First-principles data

Ti(cyclo[CCHCHCHCHCH])(C6H6) adsorbed on Si-terminated C54-TiSi2(111) precovered with 15.4 Si per nm², 1.82 nm² surface supercell by rev-vdW-DF2 (remark: the surface itself rearranges; the layer rearranges into a lower form than its reference; the layer is metastable) → shortest adsorbate-to-substrate Ti–Si bond distance 2.71 Å, shortest adsorbate-to-substrate C–Si bond distance 1.90 Å, r_max(Ti–C), adsorbate-internal bonds 2.43 Å, longest C–C bond in the adsorbed species 1.44 Å